At the LDA (VWN) level, TiTaSi₄ (F222, orthorhombic) shows a DOS within ~0.2 eV of EF of 0.255 states/eV per atom. At the LDA (VWN) level, rock-salt vanadium(II) oxide (remark: not the ground state; doubtful) shows a DOS within ~0.2 eV of EF of 1.232 states/eV per atom and an avg. Fermi velocity vF of 4.261 10⁵ m/s. According to GFN1-xTB (tight binding), PbGe7 (Pmm2) has a DOS within ~0.2 eV of EF of 0.051 states/eV per atom, a shear modulus (VRH average) of 27.57 GPa and a Young's modulus E in the Hill approximation of 72.28 GPa. At the DFT (PBE) level, Mo3C2P (R32) (-1% biaxial strain in the (0001) plane) shows a DOS within ~0.2 eV of EF of 0.298 states/eV per atom, an elastic strain energy of 4.230 meV per atom and an average in-plane stress (tensile positive) of -5.284 GPa. At the DFT (PBEsol) level, Sr₂NbTiO₆ (I4/m, tetragonal) shows a DOS within ~0.2 eV of EF of 0.212 states/eV per atom. At the RPBE level, cadmium(II) telluride (P6₃/mmc, hexagonal) (at the lattice parameters of MnTe) (remark: doubtful) shows a DOS within ~0.2 eV of EF of 0.179 states/eV per atom. According to DFT (r2SCAN), BeAu₂ (I4/mmm, tetragonal) has a DOS within ~0.2 eV of EF of 0.234 states/eV per atom and an avg. Fermi velocity vF of 11.64 10⁵ m/s. According to DFT (PBE), Li₂RhGa (F-43m, cubic) has a DOS within ~0.2 eV of EF of 0.333 states/eV per atom and an avg. Fermi velocity vF of 7.718 10⁵ m/s. According to SCAN, LiTi₃Se₆ (P-3m1, trigonal) (+2.4% equibiaxial strain in (0001)) has a DOS within ~0.2 eV of EF of 0.453 states/eV per atom. According to DFT-LDA, VMoP₂ (P3m1, trigonal) has a DOS within ~0.2 eV of EF of 0.520 states/eV per atom. According to DFT (PBE), Pt₅HgP (P4/mmm, tetragonal) (+3.6% equibiaxial strain in (001)) has a DOS within ~0.2 eV of EF of 0.653 states/eV per atom, an elastic strain energy of 35.78 meV per atom and an average in-plane stress (tensile positive) of 8.715 GPa. At the PBE+SOC level, Sn₃Ge₂Pb (Imm2, orthorhombic) shows a DOS within ~0.2 eV of EF of 0.099 states/eV per atom.